First-principles data

[DFT (LDA)] cubic nickel oxide: highest phonon at Γ with LO-TO splitting = 413 cm⁻¹, LO phonon at Γ = 413 cm⁻¹; vs experimental value: zone-centre LO phonon = 560 cm⁻¹ (298 K, black NiO, infrared)
[r2SCAN, harmonic] K2NiF4-type strontium orthotitanate: highest phonon at Γ with LO-TO splitting = 727 cm⁻¹
[r2SCAN+rVV10] ceria (CeO2) (Fm-3m): highest phonon at Γ with LO-TO splitting = 550 cm⁻¹, LO phonon at Γ = 550 cm⁻¹; vs experimental value: zone-centre LO phonon = 585 cm⁻¹ (F1u mode)
[revPBE+D3] Ba2YCu3O7 (yttrium barium copper oxide) (Pmmm, no. 47) (remark: the same as without the splitting, since it is a metal in revPBE+D3): highest phonon at Γ with LO-TO splitting = 584 cm⁻¹
[B3LYP] TmPO4 (I41/amd): highest phonon at Γ with LO-TO splitting = 1185 cm⁻¹
[DFT-PBEsol] LiF (lithium fluoride) (Fm-3m, no. 225): highest phonon at Γ with LO-TO splitting = 638 cm⁻¹, LO phonon at Γ = 638 cm⁻¹; vs experimental value: zone-centre LO phonon = 659 cm⁻¹ (NaCl type)
[PBEsol, harmonic, on the crystal relaxed again in that] monoclinic gallium telluride: highest phonon at Γ with LO-TO splitting = 278 cm⁻¹
[r2SCANh] rock salt rubidium bromide (Fm-3m, no. 225): highest phonon at Γ with LO-TO splitting = 125 cm⁻¹, LO phonon at Γ = 125 cm⁻¹; vs experimental value: zone-centre LO phonon = 126.9 cm⁻¹